Calculated properties

Crystal	Case	Functional	Remark	E_form at the VBM (q = -3) [eV]
bixbyite Sc2O3	interstitial nitrogen atom (N_i), under the most favourable growth conditions for the dopant, Δμ_N = -1.03 eV relative to the elemental phase	r2SCAN with HSE06 band edges	a lower state may be missing; the guest may have taken a host atom's site; not checked against measurements	14.96